Simulation summary

When the reaction SnCl2(g) + H* → SnHCl2* (insertion in a surface bond) at a surface Si atom on Si(111):H (1.15 nm² surface cell) is calculated with r2SCAN+rVV10, the Sn-Si distance at the transition state (a bond that the reaction forms) is 2.63 Å, the Sn-H distance at the transition state (a bond that the reaction forms) is 1.89 Å, the Si-H distance at the transition state (a bond that the reaction breaks) is 2.08 Å and the lower bound on the transition state's imaginary frequency is 308 cm-1.